DFT results

Q: What does PBEsol give for a (101)-oriented AlZr4As surface in P4/mcc, No. 124 (4.2 Å thick)?
A: The electronic density of states near the Fermi level (within about 0.2 eV) is 1.219 states/eV per atom.

Q: What does r²SCAN give for a (010)-oriented BiAg5Pd6 surface in Cmmm, No. 65 (18.7 Å thick)?
A: The electronic density of states near the Fermi level (within about 0.2 eV) is 0.294 states/eV per atom.

Task: estimate the PBEsol result for a (010)-oriented Cr3C surface in Pnma, No. 62 (6.6 Å thick).
Answer: electronic density of states near the Fermi level (within about 0.2 eV) 0.984 states/eV per atom, spin polarization around the Fermi energy 3.52 % and largest on-site spin moment 0.737 μB

Task: estimate the r2SCAN+SOC result for a (110)-oriented Ir2Lu5 surface in C2/c, No. 15 (11.6 Å thick).
Answer: electronic density of states near the Fermi level (within about 0.2 eV) 0.752 states/eV per atom

Task: estimate the PBEsol result for a (001)-oriented Al3Mo5 surface in I4/mcm, No. 140 (6.6 Å thick).
Answer: electronic density of states near the Fermi level (within about 0.2 eV) 0.762 states/eV per atom

Task: estimate the r²SCAN result for CaGe2As2 in R-3m, No. 166.
Answer: electronic density of states near the Fermi level (within about 0.2 eV) 0.044 states/eV per atom

Q: What does r2SCAN+rVV10 give for a (100)-oriented GaZrSe surface in P4/nmm, No. 129 (9.1 Å thick)?
A: The electronic density of states near the Fermi level (within about 0.2 eV) is 0.585 states/eV per atom.

Task: estimate the HSE06 result for a (110)-oriented CuCa3N2O surface in P4/mmm, No. 123 (7.4 Å thick).
Answer: electronic density of states near the Fermi level (within about 0.2 eV) 0.282 states/eV per atom